First-principles data

crystal	symmetry	theory	enthalpy of formation [eV/atom]
monoclinic PaIn₂Br₄Cl₂	C2/m, no. 12	r2SCAN+rVV10	-1.42